[DFT (PBE)] monoclinic InCu₇O₄ (#10), ε = +3% along [001], all other strain components zero (remark: doubtful): hole effective mass (harmonic mean over directions) = 1.072 m_e, strain energy Es = 4.160 meV per atom